## N substituting for one Mo atom at a depth of 0.7 Å in Mo(111), nitrogen relaxes away from the ideal site
rev-vdW-DF2 results
height of N above the clean surface's top atoms: 0.20 Å
displacement of N from the lattice site: 1.51 Å
distance from N to the nearest Mo: 1.95 Å
Bader charge of N: -1.18 e
largest displacement of a host atom: 0.36 Å